Relaxed structures from a DFT study of Ru(EtCp)2 adsorbed on bare wurtzite ZnO(10-10)

They can include metastable forms and reference structures, such as a clean host or a free molecule. Learned potentials proposed many of the starting structures, and made any amorphous part.

A slab (C14H18O88RuZn88), relaxed in r2SCAN+rVV10 with the first 88 atoms held:
209
Lattice="14.2002 0 0 -4.99 12.9838 0 0 0 33" pbc="T T F"
O 3.46 1.016 5
O 9.461 2.196 5
O 1.262 3.377 5
O 7.263 4.557 5
O -0.936 5.737 5
O 5.065 6.918 5
O 11.066 8.098 5
O 2.867 9.278 5
O 8.868 10.459 5
O 0.668 11.639 5
O 6.67 12.819 5
Zn 12.986 1.065 5.344
Zn 4.787 2.246 5.344
Zn 10.788 3.426 5.344
Zn 2.588 4.606 5.344
Zn 8.589 5.787 5.344
Zn 0.39 6.967 5.344
Zn 6.391 8.148 5.344
Zn -1.808 9.328 5.344
Zn 4.193 10.508 5.344
Zn -4.006 11.688 5.344
Zn 1.995 12.869 5.344
Zn 10.117 0.603 5.815
Zn 1.917 1.783 5.815
Zn 7.918 2.964 5.815
Zn -0.281 4.144 5.815
Zn 5.72 5.324 5.815
Zn -2.479 6.505 5.815
Zn 3.522 7.685 5.815
Zn 9.523 8.865 5.815
Zn 1.324 10.046 5.815
Zn 7.325 11.226 5.815
Zn -0.875 12.406 5.815
O 0.483 0.443 5.964
O 6.484 1.623 5.964
O 12.485 2.803 5.964
O 4.286 3.984 5.964
O 10.287 5.164 5.964
O 2.088 6.344 5.964
O 8.089 7.525 5.964
O -0.11 8.705 5.964
O 5.891 9.885 5.964
O -2.308 11.066 5.964
O 3.693 12.246 5.964
O 10.58 1.04 7.765
O 2.381 2.22 7.765
O 8.382 3.401 7.765
O 0.182 4.581 7.765
O 6.184 5.761 7.765
O -2.016 6.942 7.765
O 3.985 8.122 7.765
O 9.986 9.303 7.765
O 1.787 10.483 7.765
O 7.788 11.663 7.765
O -0.411 12.844 7.765
Zn 0.013 0.011 7.878
Zn 6.014 1.191 7.878
Zn 12.015 2.372 7.878
Zn 3.816 3.552 7.878
Zn 9.817 4.732 7.878
Zn 1.617 5.912 7.878
Zn 7.619 7.093 7.878
Zn -0.581 8.273 7.878
Zn 5.42 9.454 7.878
Zn -2.779 10.634 7.878
Zn 3.222 11.814 7.878
Zn 3.03 0.621 8.675
Zn 9.03 1.801 8.675
Zn 0.831 2.982 8.675
Zn 6.832 4.162 8.675
Zn -1.367 5.343 8.675
Zn 4.634 6.523 8.675
Zn 10.635 7.703 8.675
Zn 2.436 8.883 8.675
Zn 8.437 10.064 8.675
Zn 0.238 11.244 8.675
Zn 6.239 12.425 8.675
O 7.588 0.453 8.758
O -0.611 1.634 8.758
O 5.39 2.814 8.758
O 11.391 3.994 8.758
O 3.191 5.175 8.758
O 9.192 6.355 8.758
O 0.993 7.535 8.758
O 6.994 8.716 8.758
O -1.205 9.896 8.758
O 4.796 11.076 8.758
O -3.403 12.257 8.758
Zn 7.138 0.033 10.643
O 3.483 1.041 10.557
Zn 13.132 1.21 10.641
O 9.445 2.242 10.582
Zn 4.931 2.387 10.634
O 1.282 3.406 10.559
Zn 10.91 3.562 10.637
O 7.293 4.582 10.553
Zn 2.734 4.749 10.64
O -0.914 5.769 10.558
Zn 8.728 5.92 10.627
O 5.105 6.906 10.575
Zn 0.533 7.112 10.64
O -3.104 8.133 10.557
Zn 6.525 8.273 10.634
O 2.901 9.295 10.558
Zn -1.657 9.479 10.644
O 8.896 10.498 10.557
Zn 4.343 10.643 10.639
O 0.702 11.664 10.558
Zn -3.855 11.842 10.644
O 6.692 12.852 10.559
Zn 10.099 0.613 11.423
Zn 1.918 1.789 11.441
Zn -0.295 4.142 11.431
Zn -2.488 6.506 11.432
Zn 3.525 7.663 11.423
Zn 9.523 8.875 11.428
Zn 1.328 10.04 11.434
Zn 7.318 11.228 11.434
Zn -0.865 12.413 11.441
O 6.477 1.626 11.538
O 12.47 2.81 11.545
Zn 7.875 3.002 11.533
O 4.272 3.978 11.541
Zn 5.743 5.275 11.505
O 8.097 7.533 11.531
O 5.896 9.882 11.549
O 3.697 12.241 11.547
O 0.479 0.454 11.559
O 10.279 5.173 11.552
O 2.077 6.347 11.552
O -0.111 8.712 11.555
O -2.305 11.08 11.555
O 10.578 1.028 13.343
O 2.393 2.228 13.349
O 0.156 4.575 13.35
O -2.014 6.942 13.347
O 3.984 8.101 13.341
O 9.991 9.314 13.344
O -0.394 12.858 13.35
O 8.299 3.428 13.44
O 6.199 5.682 13.394
Zn 7.614 7.047 13.429
O 1.794 10.463 13.351
O 7.786 11.657 13.355
Zn 0.014 0.017 13.507
Zn 6.023 1.258 13.482
Zn 12.012 2.37 13.486
Zn 3.875 3.548 13.489
Zn 9.761 4.737 13.469
Zn 1.604 5.904 13.494
Zn -0.575 8.282 13.503
Zn 5.421 9.436 13.488
Zn -2.77 10.653 13.502
Zn 3.229 11.805 13.491
Zn 8.883 1.683 13.929
Zn -1.55 5.191 13.948
Zn 4.488 6.349 13.919
Zn 10.49 7.574 13.949
Zn 8.278 9.908 13.947
Zn 2.895 0.49 13.962
Zn 0.692 2.84 13.953
Zn 2.287 8.719 13.959
Zn 0.1 11.117 13.953
Zn 6.077 12.272 13.957
O 7.561 0.424 14.273
O 13.557 1.619 14.318
O 5.386 2.813 14.343
O 11.319 3.961 14.293
O 3.148 5.131 14.299
O 9.166 6.351 14.319
O 0.957 7.498 14.327
O 6.974 8.652 14.286
O -1.224 9.883 14.316
O 4.769 11.026 14.321
O -3.425 12.246 14.325
Zn 6.756 4.123 14.572
H 6.333 6.742 15.459
H 9.518 3.657 15.793
H 7.358 1.917 15.891
H 4.386 4.946 16.253
C 6.176 6.313 16.436
C 8.897 3.417 16.646
H 11.457 4.801 16.611
H 8.557 7.643 16.569
C 7.762 2.526 16.688
H 10.234 6.058 16.652
H 6.777 9.37 16.818
C 5.148 5.405 16.87
C 10.956 5.516 17.267
Ru 7.11 4.529 17.367
C 8.03 7.752 17.521
H 11.698 6.219 17.65
C 6.943 6.73 17.562
C 7.469 9.172 17.639
H 8.276 9.908 17.597
C 7.312 2.461 18.035
C 9.142 3.899 17.964
C 5.282 5.267 18.279
H 8.752 7.561 18.32
H 6.479 1.876 18.392
C 10.256 4.793 18.41
H 6.936 9.311 18.582
C 6.384 6.076 18.701
C 8.151 3.31 18.815
H 4.666 4.649 18.914
H 10.983 4.18 18.957
H 9.864 5.511 19.138
H 6.748 6.167 19.715
H 8.055 3.491 19.876

A slab (C14H18O88RuZn88), relaxed in r2SCAN+rVV10 with the first 88 atoms held:
209
Lattice="14.2002 0 0 -4.99 12.9838 0 0 0 33" pbc="T T F"
O 3.46 1.016 5
O 9.461 2.196 5
O 1.262 3.377 5
O 7.263 4.557 5
O -0.936 5.737 5
O 5.065 6.918 5
O 11.066 8.098 5
O 2.867 9.278 5
O 8.868 10.459 5
O 0.668 11.639 5
O 6.67 12.819 5
Zn 12.986 1.065 5.344
Zn 4.787 2.246 5.344
Zn 10.788 3.426 5.344
Zn 2.588 4.606 5.344
Zn 8.589 5.787 5.344
Zn 0.39 6.967 5.344
Zn 6.391 8.148 5.344
Zn -1.808 9.328 5.344
Zn 4.193 10.508 5.344
Zn -4.006 11.688 5.344
Zn 1.995 12.869 5.344
Zn 10.117 0.603 5.815
Zn 1.917 1.783 5.815
Zn 7.918 2.964 5.815
Zn -0.281 4.144 5.815
Zn 5.72 5.324 5.815
Zn -2.479 6.505 5.815
Zn 3.522 7.685 5.815
Zn 9.523 8.865 5.815
Zn 1.324 10.046 5.815
Zn 7.325 11.226 5.815
Zn -0.875 12.406 5.815
O 0.483 0.443 5.964
O 6.484 1.623 5.964
O 12.485 2.803 5.964
O 4.286 3.984 5.964
O 10.287 5.164 5.964
O 2.088 6.344 5.964
O 8.089 7.525 5.964
O -0.11 8.705 5.964
O 5.891 9.885 5.964
O -2.308 11.066 5.964
O 3.693 12.246 5.964
O 10.58 1.04 7.765
O 2.381 2.22 7.765
O 8.382 3.401 7.765
O 0.182 4.581 7.765
O 6.184 5.761 7.765
O -2.016 6.942 7.765
O 3.985 8.122 7.765
O 9.986 9.303 7.765
O 1.787 10.483 7.765
O 7.788 11.663 7.765
O -0.411 12.844 7.765
Zn 0.013 0.011 7.878
Zn 6.014 1.191 7.878
Zn 12.015 2.372 7.878
Zn 3.816 3.552 7.878
Zn 9.817 4.732 7.878
Zn 1.617 5.912 7.878
Zn 7.619 7.093 7.878
Zn -0.581 8.273 7.878
Zn 5.42 9.454 7.878
Zn -2.779 10.634 7.878
Zn 3.222 11.814 7.878
Zn 3.03 0.621 8.675
Zn 9.03 1.801 8.675
Zn 0.831 2.982 8.675
Zn 6.832 4.162 8.675
Zn -1.367 5.343 8.675
Zn 4.634 6.523 8.675
Zn 10.635 7.703 8.675
Zn 2.436 8.883 8.675
Zn 8.437 10.064 8.675
Zn 0.238 11.244 8.675
Zn 6.239 12.425 8.675
O 7.588 0.453 8.758
O -0.611 1.634 8.758
O 5.39 2.814 8.758
O 11.391 3.994 8.758
O 3.191 5.175 8.758
O 9.192 6.355 8.758
O 0.993 7.535 8.758
O 6.994 8.716 8.758
O -1.205 9.896 8.758
O 4.796 11.076 8.758
O -3.403 12.257 8.758
Zn 7.137 0.027 10.645
O 3.491 1.038 10.559
Zn 13.133 1.217 10.644
O 9.476 2.231 10.567
Zn 4.939 2.384 10.64
O 1.284 3.404 10.559
Zn 10.927 3.572 10.644
O 7.282 4.582 10.556
Zn 2.731 4.75 10.64
O -0.914 5.769 10.56
Zn 8.727 5.918 10.633
O 5.091 6.948 10.55
Zn 0.535 7.114 10.641
O -3.099 8.128 10.554
Zn 6.531 8.289 10.634
O 2.901 9.284 10.569
Zn -1.656 9.474 10.642
O 8.897 10.5 10.557
Zn 4.327 10.646 10.634
O 0.706 11.658 10.562
Zn -3.854 11.841 10.644
O 6.695 12.857 10.559
Zn 10.109 0.608 11.44
Zn 1.924 1.789 11.44
Zn -0.286 4.147 11.439
Zn 5.693 5.32 11.442
Zn -2.488 6.505 11.439
Zn 9.527 8.875 11.423
Zn 1.332 10.033 11.443
Zn 7.322 11.233 11.437
Zn -0.865 12.405 11.44
Zn 7.902 2.975 11.461
O 4.272 3.973 11.543
O 2.08 6.349 11.546
O 8.1 7.538 11.521
Zn 3.536 7.661 11.482
O 5.889 9.899 11.535
O 0.485 0.457 11.555
O 6.484 1.622 11.56
O 12.477 2.814 11.559
O 10.277 5.172 11.563
O -0.113 8.711 11.561
O -2.305 11.076 11.553
O 3.694 12.246 11.562
O 0.187 4.589 13.35
O 6.18 5.76 13.302
O 10.006 9.299 13.33
O 10.573 1.039 13.36
O 2.39 2.216 13.354
O 8.359 3.409 13.38
O -2.025 6.94 13.356
Zn 7.609 7.096 13.43
O 4.003 8.077 13.386
O 1.798 10.46 13.363
O 7.786 11.682 13.351
O -0.407 12.833 13.358
Zn 0.017 0.034 13.499
Zn 6.016 1.2 13.508
Zn 12.011 2.38 13.507
Zn 3.829 3.572 13.497
Zn 9.802 4.742 13.508
Zn 1.647 5.921 13.488
Zn -0.578 8.273 13.505
Zn 5.405 9.454 13.454
Zn -2.763 10.639 13.497
Zn 3.226 11.809 13.509
Zn 2.881 0.474 13.965
Zn 8.868 1.666 13.966
Zn 0.695 2.853 13.962
Zn 6.663 4.061 14.036
Zn -1.515 5.198 13.96
Zn 10.475 7.56 13.962
Zn 2.309 8.718 13.98
Zn 8.331 9.959 13.972
Zn 0.1 11.093 13.967
Zn 6.077 12.277 13.964
Zn 4.571 6.387 14.225
O 6.989 8.722 14.238
O 7.558 0.418 14.326
O 13.564 1.627 14.325
O 5.359 2.785 14.331
O 11.351 3.978 14.325
O 3.17 5.153 14.314
O 9.136 6.344 14.332
O 0.96 7.502 14.327
O -1.23 9.868 14.333
O 4.77 11.032 14.336
O -3.439 12.226 14.323
H 5.919 7.799 15.637
H 7.555 5.712 15.974
H 9.28 10.209 16.141
C 5.642 6.888 16.169
H 8.786 8.482 16.225
H 2.549 7.166 16.275
C 6.562 5.791 16.407
H 3.554 8.563 16.686
C 9.009 9.379 16.811
C 4.478 6.69 17.012
C 3.259 7.558 17.017
H 6.961 10.01 17.043
C 5.946 4.914 17.35
H 9.904 9.187 17.408
H 6.363 3.991 17.721
C 4.681 5.462 17.716
C 7.818 9.765 17.679
Ru 6.263 6.898 18.237
H 8.061 10.678 18.236
H 1.689 8.302 18.304
H 3.986 5.015 18.409
C 2.556 7.643 18.365
H 2.201 6.661 18.684
H 9.121 7.267 18.689
C 7.408 8.71 18.663
C 8.161 7.567 19.081
H 3.233 8.022 19.132
H 5.412 9.455 19.346
C 6.192 8.712 19.424
C 7.418 6.87 20.082
C 6.199 7.583 20.299
H 7.726 5.968 20.587
H 5.424 7.315 21.001

A slab (C14H18O88RuZn88), relaxed in r2SCAN+rVV10 with the first 88 atoms held:
209
Lattice="14.2002 0 0 -4.99 12.9838 0 0 0 33" pbc="T T F"
O 3.46 1.016 5
O 9.461 2.196 5
O 1.262 3.377 5
O 7.263 4.557 5
O -0.936 5.737 5
O 5.065 6.918 5
O 11.066 8.098 5
O 2.867 9.278 5
O 8.868 10.459 5
O 0.668 11.639 5
O 6.67 12.819 5
Zn 12.986 1.065 5.344
Zn 4.787 2.246 5.344
Zn 10.788 3.426 5.344
Zn 2.588 4.606 5.344
Zn 8.589 5.787 5.344
Zn 0.39 6.967 5.344
Zn 6.391 8.148 5.344
Zn -1.808 9.328 5.344
Zn 4.193 10.508 5.344
Zn -4.006 11.688 5.344
Zn 1.995 12.869 5.344
Zn 10.117 0.603 5.815
Zn 1.917 1.783 5.815
Zn 7.918 2.964 5.815
Zn -0.281 4.144 5.815
Zn 5.72 5.324 5.815
Zn -2.479 6.505 5.815
Zn 3.522 7.685 5.815
Zn 9.523 8.865 5.815
Zn 1.324 10.046 5.815
Zn 7.325 11.226 5.815
Zn -0.875 12.406 5.815
O 0.483 0.443 5.964
O 6.484 1.623 5.964
O 12.485 2.803 5.964
O 4.286 3.984 5.964
O 10.287 5.164 5.964
O 2.088 6.344 5.964
O 8.089 7.525 5.964
O -0.11 8.705 5.964
O 5.891 9.885 5.964
O -2.308 11.066 5.964
O 3.693 12.246 5.964
O 10.58 1.04 7.765
O 2.381 2.22 7.765
O 8.382 3.401 7.765
O 0.182 4.581 7.765
O 6.184 5.761 7.765
O -2.016 6.942 7.765
O 3.985 8.122 7.765
O 9.986 9.303 7.765
O 1.787 10.483 7.765
O 7.788 11.663 7.765
O -0.411 12.844 7.765
Zn 0.013 0.011 7.878
Zn 6.014 1.191 7.878
Zn 12.015 2.372 7.878
Zn 3.816 3.552 7.878
Zn 9.817 4.732 7.878
Zn 1.617 5.912 7.878
Zn 7.619 7.093 7.878
Zn -0.581 8.273 7.878
Zn 5.42 9.454 7.878
Zn -2.779 10.634 7.878
Zn 3.222 11.814 7.878
Zn 3.03 0.621 8.675
Zn 9.03 1.801 8.675
Zn 0.831 2.982 8.675
Zn 6.832 4.162 8.675
Zn -1.367 5.343 8.675
Zn 4.634 6.523 8.675
Zn 10.635 7.703 8.675
Zn 2.436 8.883 8.675
Zn 8.437 10.064 8.675
Zn 0.238 11.244 8.675
Zn 6.239 12.425 8.675
O 7.588 0.453 8.758
O -0.611 1.634 8.758
O 5.39 2.814 8.758
O 11.391 3.994 8.758
O 3.191 5.175 8.758
O 9.192 6.355 8.758
O 0.993 7.535 8.758
O 6.994 8.716 8.758
O -1.205 9.896 8.758
O 4.796 11.076 8.758
O -3.403 12.257 8.758
O 0.696 11.67 10.549
Zn 7.12 0.024 10.626
O 3.503 1.004 10.576
Zn 13.133 1.211 10.641
O 9.492 2.236 10.556
Zn 4.922 2.371 10.636
O 1.299 3.393 10.559
Zn 10.939 3.581 10.644
O 7.292 4.598 10.557
Zn 2.741 4.743 10.642
O -0.903 5.76 10.559
Zn 8.741 5.943 10.645
O 5.088 6.951 10.56
Zn 0.542 7.111 10.642
O -3.112 8.123 10.557
Zn 6.537 8.293 10.642
O 2.856 9.322 10.575
Zn -1.664 9.469 10.635
O 8.891 10.489 10.559
Zn 4.318 10.644 10.635
Zn -3.856 11.832 10.642
O 6.697 12.851 10.557
Zn 10.116 0.612 11.428
Zn 1.926 1.763 11.427
Zn 7.917 2.974 11.428
Zn -0.275 4.138 11.435
Zn 5.713 5.327 11.435
Zn -2.468 6.513 11.443
Zn 3.505 7.696 11.424
Zn 9.525 8.873 11.444
Zn 7.314 11.225 11.432
O 6.492 1.632 11.541
O -0.122 8.7 11.542
O 5.877 9.894 11.545
Zn 1.276 10.076 11.504
O -2.317 11.061 11.543
O 3.691 12.264 11.535
Zn -0.848 12.361 11.514
O 0.477 0.447 11.552
O 12.485 2.81 11.554
O 4.292 3.979 11.554
O 10.291 5.181 11.556
O 2.091 6.341 11.551
O 8.085 7.539 11.562
O 10.582 1.045 13.345
O 2.385 2.198 13.347
O 8.384 3.414 13.344
O 3.977 8.118 13.344
Zn 6.018 1.15 13.447
O 0.188 4.561 13.352
O 6.18 5.759 13.356
O -2 6.959 13.353
O 10.004 9.314 13.353
O 1.715 10.506 13.391
O 7.768 11.659 13.35
Zn 3.172 11.825 13.438
O -0.385 12.766 13.405
Zn 0.007 0.004 13.495
Zn 12.022 2.383 13.502
Zn 3.822 3.534 13.499
Zn 9.823 4.752 13.502
Zn 1.62 5.905 13.496
Zn 7.615 7.105 13.509
Zn -0.572 8.341 13.493
Zn 5.412 9.46 13.487
Zn -2.709 10.631 13.492
Zn 2.895 0.449 13.933
Zn 8.883 1.673 13.945
Zn 6.671 4.009 13.947
Zn 2.267 8.755 13.922
Zn 6.064 12.278 13.948
Zn 0.686 2.818 13.96
Zn -1.505 5.217 13.954
Zn 4.469 6.378 13.952
Zn 10.498 7.571 13.962
Zn 8.302 9.924 13.956
O 7.572 0.439 14.329
O 13.555 1.597 14.326
O 5.372 2.752 14.307
O 11.37 3.983 14.316
O 3.165 5.129 14.318
O 9.166 6.346 14.324
O 0.958 7.501 14.297
O 6.959 8.709 14.319
O -1.192 9.905 14.349
O 4.723 11.059 14.285
O -3.44 12.214 14.299
Zn 0.2 11.192 14.553
H 4.785 0.81 15.507
H 2.745 10.527 15.47
H 0.729 8.801 16.247
H -2.082 11.87 16.165
C 2.299 10.414 16.445
C 4.617 0.34 16.463
H 3.86 12.662 16.602
H 5.384 10.687 16.736
C -1.361 12.339 16.822
H 7.132 1.563 16.92
C 1.266 9.505 16.869
H 5.919 2.751 17.327
Ru 0.64 11.567 17.354
C 3.936 12.088 17.531
H 6.107 12.088 17.543
C 5.313 0.755 17.632
C 2.795 11.127 17.572
C 5.286 11.367 17.584
C 6.372 1.813 17.668
C -1.269 12.148 18.227
C 1.132 9.657 18.276
H 3.856 12.797 18.359
H 5.389 10.792 18.506
C 4.755 0.017 18.723
C 2.063 10.654 18.706
H -1.871 11.471 18.813
H 0.438 9.121 18.906
C 7 2.009 19.04
H 7.803 2.745 18.997
H 7.421 1.077 19.422
H 2.187 11.005 19.721
H 5.074 0.084 19.753
H 6.263 2.362 19.765

A slab (C14H18O88RuZn88), relaxed in r2SCAN+rVV10 with the first 88 atoms held:
209
Lattice="14.2002 0 0 -4.99 12.9838 0 0 0 33" pbc="T T F"
O 3.46 1.016 5
O 9.461 2.196 5
O 1.262 3.377 5
O 7.263 4.557 5
O -0.936 5.737 5
O 5.065 6.918 5
O 11.066 8.098 5
O 2.867 9.278 5
O 8.868 10.459 5
O 0.668 11.639 5
O 6.67 12.819 5
Zn 12.986 1.065 5.344
Zn 4.787 2.246 5.344
Zn 10.788 3.426 5.344
Zn 2.588 4.606 5.344
Zn 8.589 5.787 5.344
Zn 0.39 6.967 5.344
Zn 6.391 8.148 5.344
Zn -1.808 9.328 5.344
Zn 4.193 10.508 5.344
Zn -4.006 11.688 5.344
Zn 1.995 12.869 5.344
Zn 10.117 0.603 5.815
Zn 1.917 1.783 5.815
Zn 7.918 2.964 5.815
Zn -0.281 4.144 5.815
Zn 5.72 5.324 5.815
Zn -2.479 6.505 5.815
Zn 3.522 7.685 5.815
Zn 9.523 8.865 5.815
Zn 1.324 10.046 5.815
Zn 7.325 11.226 5.815
Zn -0.875 12.406 5.815
O 0.483 0.443 5.964
O 6.484 1.623 5.964
O 12.485 2.803 5.964
O 4.286 3.984 5.964
O 10.287 5.164 5.964
O 2.088 6.344 5.964
O 8.089 7.525 5.964
O -0.11 8.705 5.964
O 5.891 9.885 5.964
O -2.308 11.066 5.964
O 3.693 12.246 5.964
O 10.58 1.04 7.765
O 2.381 2.22 7.765
O 8.382 3.401 7.765
O 0.182 4.581 7.765
O 6.184 5.761 7.765
O -2.016 6.942 7.765
O 3.985 8.122 7.765
O 9.986 9.303 7.765
O 1.787 10.483 7.765
O 7.788 11.663 7.765
O -0.411 12.844 7.765
Zn 0.013 0.011 7.878
Zn 6.014 1.191 7.878
Zn 12.015 2.372 7.878
Zn 3.816 3.552 7.878
Zn 9.817 4.732 7.878
Zn 1.617 5.912 7.878
Zn 7.619 7.093 7.878
Zn -0.581 8.273 7.878
Zn 5.42 9.454 7.878
Zn -2.779 10.634 7.878
Zn 3.222 11.814 7.878
Zn 3.03 0.621 8.675
Zn 9.03 1.801 8.675
Zn 0.831 2.982 8.675
Zn 6.832 4.162 8.675
Zn -1.367 5.343 8.675
Zn 4.634 6.523 8.675
Zn 10.635 7.703 8.675
Zn 2.436 8.883 8.675
Zn 8.437 10.064 8.675
Zn 0.238 11.244 8.675
Zn 6.239 12.425 8.675
O 7.588 0.453 8.758
O -0.611 1.634 8.758
O 5.39 2.814 8.758
O 11.391 3.994 8.758
O 3.191 5.175 8.758
O 9.192 6.355 8.758
O 0.993 7.535 8.758
O 6.994 8.716 8.758
O -1.205 9.896 8.758
O 4.796 11.076 8.758
O -3.403 12.257 8.758
Zn 7.134 0.029 10.643
O 3.483 1.052 10.557
Zn 13.133 1.198 10.642
O 9.499 2.213 10.559
Zn 4.933 2.393 10.642
O 1.28 3.412 10.56
Zn 10.945 3.56 10.637
O 7.292 4.578 10.559
Zn 2.729 4.754 10.642
O -0.934 5.776 10.573
Zn 8.743 5.921 10.634
O 5.082 6.947 10.559
Zn 0.522 7.109 10.64
O -3.114 8.13 10.559
Zn 6.525 8.299 10.633
O 2.89 9.31 10.556
Zn -1.671 9.469 10.639
O 8.897 10.483 10.559
Zn 4.336 10.658 10.639
O 0.697 11.669 10.558
Zn -3.866 11.826 10.639
O 6.711 12.823 10.572
Zn 10.128 0.591 11.439
Zn 1.907 1.789 11.436
Zn 7.923 2.956 11.432
Zn -0.297 4.151 11.437
Zn 5.715 5.321 11.428
Zn 3.508 7.685 11.435
Zn 1.313 10.041 11.433
Zn -0.88 12.411 11.427
O 6.483 1.63 11.549
O 10.295 5.158 11.536
Zn -2.504 6.53 11.483
O 8.08 7.526 11.506
Zn 9.514 8.862 11.469
O 5.881 9.898 11.545
O -2.309 11.076 11.55
Zn 7.346 11.202 11.486
O 0.484 0.444 11.562
O 12.488 2.797 11.561
O 4.278 3.991 11.551
O 2.073 6.351 11.556
O -0.122 8.709 11.559
O 3.691 12.255 11.559
O 2.38 2.236 13.348
O 8.393 3.378 13.346
O 6.178 5.756 13.337
O 3.967 8.127 13.347
O 9.971 9.285 13.349
O 1.793 10.477 13.344
O -0.402 12.862 13.335
O 10.592 1.02 13.358
O 0.169 4.58 13.356
O -2.068 6.96 13.409
Zn 7.627 7.104 13.424
O 7.811 11.61 13.41
Zn 6.026 1.213 13.499
Zn 12.022 2.369 13.51
Zn 3.825 3.57 13.504
Zn 9.835 4.725 13.466
Zn 1.611 5.916 13.504
Zn -0.605 8.276 13.499
Zn 5.418 9.463 13.479
Zn -2.799 10.624 13.477
Zn 3.232 11.813 13.504
Zn -4.976 12.977 13.501
Zn 2.888 0.496 13.944
Zn 0.1 11.125 13.939
Zn 8.888 1.64 13.963
Zn 0.67 2.836 13.959
Zn 6.706 4.032 13.962
Zn -1.53 5.217 13.966
Zn 4.489 6.392 13.956
Zn 2.263 8.73 13.961
Zn 6.11 12.264 13.971
Zn 10.462 7.609 14.181
Zn 8.338 9.899 14.187
O 7.554 0.42 14.325
O 13.564 1.59 14.33
O 5.372 2.806 14.322
O 11.364 3.963 14.33
O 3.162 5.163 14.322
O 9.136 6.297 14.251
O 0.937 7.505 14.328
O 6.939 8.662 14.27
O -1.222 9.899 14.303
O 4.771 11.048 14.334
O -3.408 12.239 14.318
H -2.388 9.535 16.14
H 7.289 6.857 16.183
H 9.785 11.289 16.259
C -3.414 9.294 16.383
C 9.694 10.225 16.427
C 10.248 7.978 16.636
H 9.146 5.295 16.674
H 10.823 7.066 16.739
C 8.496 9.48 16.74
C 8.833 8.091 16.879
H 7.503 9.888 16.872
C 7.864 6.977 17.11
C 8.515 5.655 17.49
H 7.756 4.899 17.695
H 7.146 7.285 17.875
H 9.136 5.758 18.384
Ru 9.924 9.26 18.366
H 6.653 8.942 19.44
H -1.713 9.416 19.748
H -3.259 11.627 19.738
C -2.775 9.45 19.932
C -3.592 10.618 19.928
H 8.123 7.001 20.231
C 10.583 8.33 20.214
C 9.265 10.216 20.206
H 10.902 7.3 20.284
H 8.411 10.873 20.261
C 9.241 8.796 20.393
C 6.719 8.621 20.482
H 5.894 7.936 20.679
C 8.059 7.955 20.762
H 6.575 9.502 21.11
H 8.124 7.709 21.829
